DFT results

wurtzite ZnO (P63mc), Cu on Zn's site next to Ga on Zn's site, charge +1, spin 1/2, about C1 symmetry, nucleus: O with 1 Cu at 1.92 Å and 3 Zn at 1.96 to 2.00 Å, 1.92 Å from the atom with the most spin by HSE -> net p-electron spin within the atom's projector augmented-wave sphere 0.042 electrons